First-principles data

According to GGA-PBEsol, the band of the Hf-O stretch of O bonded to Hf and Si (mixed with the motion of the slab's own bonds; Si-O stretch of O bonded to Hf and Si; one mode per cell) at the reacting site after the step O-H* + Hf(NEtMe)4 → O-Hf(NEtMe)3* + HNEtMe on Si(100)-(2×1), with one OH and one H on each dimer, and every OH on the same side of the row (1.2 nm² cell) (remark: the product may have lower forms) has a bond length averaged over the stretching bonds of 1.959 angstrom.

According to rev-vdW-DF2, the band of the Si-N stretch of NH2 bonded to Si (2 modes per cell) at the reacting site after the step N-H* + HfCp(NMe2)3 → N-Hf(C5H5)(NMe2)2* + HNMe2 on β-Si<sub>3</sub>N<sub>4</sub>(0001) functionalized with NH<sub>2</sub> at 6.0/nm² and NH at 6.0/nm² (1.5 nm² surface cell) (remark: the product may have lower forms) has a bond length averaged over the stretching bonds of 1.734 angstrom.

At the GGA-PBEsol level, the band of the Mo-N stretch of NH bonded to two Hf and Mo (mixed with the skeletal bend at Hf bonded to N and five O; one mode per cell) at the reacting site after the step N-H* + MoO2Cl2 → N-MoO2Cl* + HCl on amine-functionalized monoclinic HfO<sub>2</sub>(001) (3.8 bridging NH<sub>2</sub> per nm², 3.8 bridging OH per nm²) (1.1 nm² surface cell) (remark: the product may have lower forms) shows a bond length averaged over the stretching bonds of 2.062 angstrom.

At the rev-vdW-DF2 level, the band of the Si-O stretch of OH bonded to Hf and Si (mixed with the torsion of OH bonded to Si; 2 modes per cell) at the reacting site after the step O-HfCl3* + H2O → O-HfCl2(OH)* + HCl (earlier: HfCl4 binds at O-H and loses Cl as HCl) on α-cristobalite SiO<sub>2</sub>(101) surface with 4.9 single silanol groups per nm² (1.6 nm² surface cell) (remark: the product may have lower forms) shows a bond length averaged over the stretching bonds of 1.689 angstrom.

According to r2SCAN+rVV10, the band of the Ga-O stretch of O bonded to Ga and Zn (mixed with the motion of the slab's own bonds; Zn-O stretch of O bonded to Ga and Zn; one mode per cell) at the reacting site after the step O-H* + O-ZnEt* → (O)2Zn* + C2H6 (earlier: ZnEt2 binds at O-H and loses Et as C2H6) on amorphous InGaZnO<sub>4</sub> surface model (OH coverage = 6.9 nm⁻²) (1.2 nm² surface cell) (remark: one small patch, and a learned potential made the glass; the product may have lower forms) has a bond length averaged over the stretching bonds of 1.822 angstrom, a longitudinal interatomic force constant (Cartesian IFC) of the bond of 16.2 eV/Å² and a portion of the band attributable to the stated motion of 40 %.

According to GGA-PBEsol, the band of the symmetric Ti-Cl stretch of Cl bonded to Rh and Ti (one mode per cell) at the reacting site before the step TiCl3* → TiCl2* + Cl* (earlier: TiCl4 dissociates at its bond to Cl) on bare Rh(111) (1.0 nm² cell) has a bond length averaged over the stretching bonds of 2.299 angstrom.

According to GGA-PBEsol, the band of the C-C stretch of CH bonded to two C (mixed with the bend of CH bonded to two C; the 2nd highest in wavenumber of 3 such; one mode per cell) at the reacting site after the step O-H* + SiPh(OMe)3 → O-SiPh(OMe)2* + MeOH on hydroxylated α-Al2O3(0001), with 15.3 bridging OH per nm² (1.4 nm² cell) (remark: the product may have lower forms) has a bond length averaged over the stretching bonds of 1.402 angstrom.

According to GGA-PBEsol, the band of the symmetric N-C stretch of CH3 bonded to N (3 modes per cell) at the reacting site after the step N-H* + Hf(NMe2)4 → N-Hf(NMe2)3* + HNMe2 on AlN(10-10) with 1 ML NH<sub>2</sub> atop surface Al and 1 ML H atop surface N (one per site) (0.9 nm² surface cell) (remark: the product may have lower forms) has a bond length averaged over the stretching bonds of 1.444 angstrom.